## indium gallium zinc oxide (InGaZnO4) (R3m), -1.2% biaxial strain in the (0001) plane
PBEsol results
remark: without LO-TO splitting
ω_max(Γ): 626 cm⁻¹

## GaScO3 (R-3), +1.5% uniaxial strain along [11-20]
B3LYP results
calculated VBM–CBM gap: 6.40 eV